magnesium oxide (MgO), (101̄0)-oriented film, around 14 angstroms thick, outermost magnesium swapped out for cadmium by HSE06@PBE => theoretical E_gap 2.9 eV
SiGe in Imm2, substitutional Sb on the Ge site (next to 3 Ge and 1 Si), 1-in-16 substitution, -1% biaxial epitaxial strain on (001), i.e. {10-10} referred to the hexagonal parent cell by optB88-vdW (remark: doubtful: it includes the strain energy of another functional's geometry) => ΔE_sub 0.9 eV
rock salt lead telluride, substitutional In on the Pb site, 1 in every 16 substituted by r²SCAN (remark: doubtful: it includes the strain energy of another functional's geometry) => ΔE_sub 0.6 eV
MoZrN₂ in P6̄m2, substitutional O on the N site, 1 in every 18 substituted by GGA-PBE => unit-cell edge length a 3.049 angstrom, cell parameter along the c axis 5.541 angstrom, mean dopant–neighbour distance over the 7 closest atoms 2.423 angstrom, relative change in volume per atom 1.200 %
Sb₂STe₂ (010) in C2/m, d_slab = 8.3 Å by HSE (remark: doubtful: the cells may differ in a second way, such as a distortion that only some of them made, so their differences needn't come from the stated change) => theoretical E_gap 1.6 eV
polar orthorhombic zirconia (100), d_slab = 10.5 Å by GGA-PBEsol => electron affinity χ 3.8 eV; vs expt.: ZrO2 (phase not stated): electron affinity 2.5 eV
Zn₅S₃Te₂ (100) in C2, d_slab = 8.9 Å by GGA-PBE => electron affinity χ 3.8 eV
NaLiN2O6 in R-3, Zn substituting for Li, 1 in 4 by SevenNet-l3i5 (machine-learned potential) => ΔE_sub 1.7 eV
Hg2STe in R3m, (11-20) surface, 8.8 Å film by GGA-PBE (remark: doubtful: it includes the strain energy of another functional's geometry) => specific surface energy 0.0 J/m2
SnTiS₄ in C2/m, atomically thin sheet, number of layers: 2 by PBE+D3(BJ) (remark: doubtful) => density of states N(E) averaged over approximately E_F ± 0.2 eV 0.129 states/eV per atom
WGeSi in I4mm, substitutional In on the Ge site, 1 in every 9 substituted by GGA-PBEsol => ΔE_sub 1.4 eV
MoW₃Si₈ in Cmmm by r²SCAN => density of states N(E) averaged over approximately E_F ± 0.4 eV 0.096 states/eV per atom
Ni₂FeMn in I4̄m2 by GGA-PBE => volume per atom 12 Å³/atom
cubic double perovskite MoCaBa₂O₆ (110), d_slab = 5.9 Å by GGA-PBEsol => theoretical E_gap 2.5 eV
MoTiS₂Se₂ in P3m1, substitutional Cl on the S site (next to 3 Mo), 1 in every 8 substituted by PET-MAD-S 1.6 (machine-learned potential) (remark: doubtful: it includes the strain energy of another functional's geometry) => ΔE_sub 0.4 eV
WC-type tantalum carbide in P6̄m2 by RPBE (remark: doubtful: it includes the strain energy of another functional's geometry) => formation energy from the elements -0.2 eV/atom; vs expt.: TaC (Fm-3m): formation enthalpy -144.1 kJ/mol (298 K)
Ga₃SbAs₂ in P3m1, neutral As vacancy (site 1 of 4), periodic cell with 48 atoms by GGA-PBEsol => theoretical highest occupied to lowest unoccupied eigenvalue gap 0.000 eV
Hf₃CN₂ (001) in I4/mmm, d_slab = 13.8 Å by GGA-PBE => specific surface energy 1.2 J/m2
tantalum digermanide (TaGe₂) in P6₂22 by r²SCAN => density of states N(E) averaged over approximately E_F ± 0.2 eV 0.344 states/eV per atom
NiTiGeSi in Pmn2₁ by GGA-PBEsol => volume per atom 13 Å³/atom
PbFeRu₂ (110) in Fm3̄m, d_slab = 8.8 Å by GGA-PBE (remark: doubtful: it includes the strain energy of another functional's geometry) => specific surface energy 1.2 J/m2
strontium zinc oxysulfide (SrZnOS) in Cmcm by GGA-PBEsol => volume per atom 17 Å³/atom
C54 titanium disilicide, neutral Si antisite on the Ti site, (010)-oriented, in-plane biaxial strain of -3%, supercell size 36 atoms by GGA-PBE => density of states N(E) averaged over approximately E_F ± 0.4 eV 0.382 states/eV per atom
niobium diselenide (NbSe₂), atomically thin sheet by GFN1-xTB (tight binding) => density of states N(E) averaged over approximately E_F ± 0.4 eV 1.102 states/eV per atom
InAlN2 in P3m1 by GW (G0W0 from PBE) => theoretical E_gap 1.5 eV; vs expt.: Al0.5In0.5N (alloy, wurtzite, P63mc): optical gap 2.56 eV (film, sputtered on sapphire, degenerate n-type 10^20-10^21 cm-3, Burstein-Moss shifted)
corundum-type gallium oxide by GLLB-SC => theoretical direct gap E_g,dir 4.590 eV; vs expt.: smallest direct gap 5.3 eV (α (corundum))
tantalum diselenide (TaSe₂) in P6₃/mmc, substitutional Bi on the Ta site, 1 in every 8 substituted by PBE+D3(BJ) => unit-cell edge length a 3.491 angstrom, cell parameter along the c axis 12.71 angstrom, mean dopant–neighbour distance over the 6 closest atoms 2.817 angstrom, relative change in volume per atom 3.974 %
calcium tungstate (CaWO₄) in I4₁/a by HSE06@PBE => theoretical E_gap 5.8 eV
spinel Zn2SnO4 in Fd-3m, neutral Sn vacancy, 28-atom cell, from the pure elements by PBE+D3 (remark: doubtful: it includes the strain energy of another functional's geometry) => defect formation energy 9.0 eV
Al₅Ag in P2/m, substitutional Ti on the Al site (next to 1 Ag and 11 Al), 1 in every 30 substituted by LDA => density of states N(E) averaged over approximately E_F ± 0.4 eV 0.399 states/eV per atom
Sn₃Ag₁₂Sb in Pmm2 by LDA => formation energy from the elements 0.0 eV/atom
WHfO₄ (100) in P1̄, d_slab = 5.0 Å by LDA => VBM depth below vacuum 3.6 eV